Simulation summary

We ran DFT-r2SCAN on WSeS (R3m) (carriers: electrons, per-atom: 0.05) and found that its r2SCAN superconducting transition temperature at a doping of 0.05 electrons per atom is 11.6 K, its Tc (anisotropic, r2SCAN, 0.05 e⁻/atom doping) is 11.5 K, its EPC constant λ at an n-type doping level of 0.05 electrons/atom (r2SCAN) is 1.17 and its ω_log (r2SCAN, electron doping of 0.05 e/atom) is 11.2 meV.

When antifluorite K2O (carriers: electrons, per-atom: 0.05) is calculated with DFT-r2SCAN, the r2SCAN superconducting transition temperature at a doping of 0.05 electrons per atom is 0.0 K, the Tc (anisotropic, r2SCAN, 0.05 e⁻/atom doping) is 0.0 K, the EPC constant λ at an n-type doping level of 0.05 electrons/atom (r2SCAN) is 0.13 and the ω_log (r2SCAN, electron doping of 0.05 e/atom) is 20.7 meV.